Within RPBE//r2SCAN+rVV10, the etch step (*Si)2(*SiCl)SiCl + H2O(g) + H2O(g) → (*Si)2(*SiCl)Si(OH) + HCl(g) + H2O(g) (H2O replacing Cl, with a second H2O as the proton's relay) on (2×1)-reconstructed Si(100) surface with each dimer atom capped by a single Cl (1.18 nm² cell) (remark: r2SCAN+rVV10 missed its lab check on barriers) is found to have an intrinsic activation barrier (referenced to the adsorbed reactants) of 0.22 eV, an E(TS) − E(separated reactants) of 0.87 eV, a reverse barrier height measured from the adsorbed product state of 0.98 eV and an overall barrier height (greatest energy of any state above any preceding one, desorption steps included) of 0.87 eV. The Ti-S pair (Ti on Cu's site and S on Cu's site) in Cu (Fm3̄m, cubic) (108-site supercell, 3.35 Å apart, on lattice sites 3.57 Å apart, sharing 4 host neighbours) was studied in r²SCAN, where its relaxation volume change ΔV_rel on pairing equals 0.5 Å3, its greatest distance moved by a host atom equals 0.08 angstrom, its q_Bader(Ti) equals 1.37 e, its shortest Ti-Cu interatomic distance equals 2.56 angstrom, its distance of the titanium atom from its nominal lattice position equals 0.02 angstrom and its q_Bader(S) equals -0.74 e. oxygen vacancy in amorphous InGaZnO₄ (cooling rate 3 K/ps) (168-atom sample no. 8, Fermi level at the conduction band minimum, against ½O2) was studied in HSE06 (relaxed in HSE06) (remark: a learned potential made the glass; not checked against measurements; corrected for the glass's own relaxation), where its site-minimum formation energy, charge +2 equals 2.16 eV. Within rev-vdW-DF2 on r2SCAN+rVV10 geometries, the reaction B-C + H2 → B-H + H-C of one molecule with one B-C bond in amorphous SiBCN with 8 at.% H (Si₂₈B₂₄N₅₄C₈H₁₀ model) (at one 1.61 Å bond picked as typical, with the attacked B bonded to 2 N and 1 C, and the leaving C to 1 B and 3 Si at angles of 102°, 110° and 132° to the bond) (remark: barely checked against measurements; the glass is a bond-switching model; other bonds change too; this glass's gap and easiest reactions may be those of defects; probably about 0.2 eV too low, to judge by coupled cluster on molecules) is found to have an energy of the transition state with respect to the separated reactants (free molecule and glass) of 2.10 eV and an activation energy relative to the molecule's lowest-energy state next to the bond of 2.29 eV. Within r2SCAN+rVV10, the reaction SiCl4(g) → SiCl3* + Cl* (dissociative adsorption; SiCl3 goes to the C atom and Cl to the Si atom) at an atom of a step's edge and a top atom bonded to it (bare Si and bare C) on otherwise H-terminated 4H-SiC(0001̄) with bilayer steps (2.62 nm² cell) (remark: this method missed its lab check on barriers) is found to have a transition-state energy relative to the adsorbed state of 0.14 eV, an apparent activation energy (TS relative to the separated reactants) of -0.27 eV, an activation energy of the reverse reaction of 3.07 eV and an overall activation energy, largest rise from any state to a later one of 0.14 eV. N_O in amorphous In-Ga-Zn-O (In:Ga:Zn = 10:1:1) (at an O site originally bonded to In at 2.08 Å, Zn at 2.09 Å, In at 2.11 Å, In at 2.52 Å) was studied in HISS (remark: a learned potential made the glass; not checked against measurements, and a related check on crystals missed; a single hole may be bound too weakly; one site in one model; may include the glass's own relaxation), where its effective electron correlation energy (U) equals -0.28 eV. Within rev-vdW-DF2, the reaction AlH3(N(CH3)3)(g) + MoO2I2(g) → Mo(s) + 1/2 AlI3(g) + 1/2 AlI(g) + HCN(g) + 2 CO(g) + 11/2 H2(g) (remark: this method missed its lab check, putting depositions too far uphill) is found to have an electronic energy change of the reaction, ΔE of 5.57 eV, a Gibbs reaction energy at 200 °C, all gases at 1 bar each of -0.28 eV, a Gibbs reaction energy at 300 °C, all gases at 1 bar each of -1.28 eV and a Gibbs reaction energy at 400 °C, all gases at 1 bar each of -2.29 eV. Within DFT-LDA, P42/nmc-phase Hf₀.₅Zr₀.₅O₂ whose cation sites are 6.25% Ca and whose O sites are 3.12% vacant, the vacancies compensating the dopant (clamped to the polar phase's (111) plane at +2% biaxial strain, in its own lowest orientation, one quasi-random Hf15Zr15Ca2O62 cell) (remark: not checked against measurements; the tetragonal cell is distorted, and is tetragonal only on average) is found to have a mean electronic dielectric constant of 5.19. CH₃NH₂* → CH₃NH* + H* on Ru(101̄5) was studied in r2SCAN+rVV10//rev-vdW-DF2 (remark: not checked against measurements), where its surface reaction energy ΔE, each adsorbate in its own cell equals -0.58 eV. Within ωB97M-V//ωB97X-D3(BJ), the gas-phase addition of HI to MoO₂Br₂ to form MoO(OH)Br₂I (remark: not checked against measurements; part of the path wasn't followed, so the barrier may be higher) is found to have an activation enthalpy at 298 K relative to the separated reactants on the singlet surface of 68.1 kJ/mol. The etch step (*O)3Si(CH3) + HF(g) + H2O(g) → (*O)2SiF(CH3) + *OH + H2O(g) (HF breaking the Si-O back bond, with H2O as the proton's relay) on α-cristobalite SiO₂(101) slab terminated by 4.9 single Si–OH groups per nm² of surface (1.63 nm² cell) was studied in HSE06-D3(BJ)//r2SCAN+rVV10 with a ωB97M-V cluster correction (remark: r2SCAN+rVV10 missed its lab check on barriers), where its intrinsic activation barrier (referenced to the adsorbed reactants) equals 1.57 eV, its E(TS) − E(separated reactants) equals 0.31 eV and its energy barrier for the reverse reaction, starting from an intermediate equals 0.10 eV. TiF₄ (titanium fluoride) (Pnma, orthorhombic) was studied in rev-vdW-DF2 (remark: has imaginary modes), where its minimum F-F distance equals 2.570 angstrom and its shortest F-Ti interatomic distance equals 1.745 angstrom. Within CCSD(T)//ωB97X-D3(BJ), the gas-phase dissociative ionization e⁻ + AlMe(OH)2 → AlMe(OH) + OH⁺ + 2 e⁻ (remark: not checked against measurements) is found to have a thermochemical threshold at 0 K of 18.52 eV. [TiOCl₂(OH)₂]²⁻ + H⁺ + Cl⁻ ⇌ [TiOCl₃(OH)]²⁻ + H₂O in water was studied in ωB97M-V/SMD//B3LYP-D4 with no outer waters and a literature proton hydration energy (remark: not checked against measurements, and ωB97M-V/SMD's mean absolute error on binding constants is 8.1 log units), where its log10(K_eq) at T = 25 °C equals 8.6 and its standard Gibbs free energy change for the reaction at 25 °C equals -49.1 kJ/mol. Within rev-vdW-DF2//r2SCAN+rVV10, the etch step (*Ge)2(*GeH)GeH + HCl(g) → (*Ge)(*GeH)GeHCl + *GeH (HCl breaking the Ge-Ge back bond) on (2×1)-reconstructed Ge(100) surface with each dimer atom capped by a single H (1.28 nm² cell) (remark: r2SCAN+rVV10 missed its lab check on barriers; a lower path may exist) is found to have an intrinsic activation barrier (referenced to the adsorbed reactants) of 1.28 eV, an E(TS) − E(separated reactants) of 1.08 eV, a reverse barrier height of 0.92 eV and an overall activation energy (maximum energy increase from any state to any subsequent state) of 1.28 eV. An N atom (in ClH4HfN2; bonded to 2 H and Hf; one of 2 alike) of the adsorbed product of the step N-HfCl2(NH2)* + NH3 → N-HfCl(NH2)2* + HCl (earlier: HfCl4 binds at N-H and loses Cl as HCl, then NH3 replaces the grafted group's Cl with NH2, releasing HCl) on β-Si₃N₄(0001) (6.0 NH₂/nm², 6.0 NH/nm²) (coverage 0.67 per nm²) was studied in PBEsol ΔSCF on r2SCAN+rVV10 geometries (remark: its lab check passed, but had no case like this; the product may have lower forms), where its E_B(N 1s) (adsorbate-free surface E_vac = 0, calibrated to one experimental line) equals 400.89 eV and its XPS chemical shift of N 1s from the substrate component equals 0.34 eV.